[PBEsol ΔSCF on r2SCAN+rVV10 geometries] amorphous Al2O3 with 7.2 OH per nm², surface O atom (bonded to 2 H and Al; donating an H bond to O; level with the adsorbate-free surface's top heavy atom) beside reacted HCOOH (split into CHO2 (on Al) and H (on O)), coverage 0.90 per nm² (remark: one small patch, and a learned potential made the glass; the surface is metastable, as it has a lower form; other products may be lower): EB(O 1s) (adsorbate-free surface E_vac = 0, calibrated to one experimental line) = 539.49 eV, ΔEB(O 1s) relative to the substrate line = 3.45 eV